{"compound": "clean RuAl(110) surface", "system": "surface Ru atom (bonded to 6 Al and 4 Ru, and to C of the adsorbate; 0.1 Å above the adsorbate-free surface's top heavy atom; one of 2 alike) beside intact adsorbed CF2, θ = 1.00 nm⁻²", "method": "r²SCAN ΔSCF on r²SCAN+rVV10 geometries", "remark": "its lab check passed, but had no case like this; at best metastable, as a reacted form is lower", "Ru 3d5/2 chemical shift referenced to the substrate's own Ru 3d5/2 line [eV]": 0.28, "Ru 3d5/2 XPS shift due to initial-state effects, measured from the substrate's own peak [eV]": 0.28, "final-state term of ΔE_B(Ru 3d5/2) relative to the substrate peak [eV]": 0.00}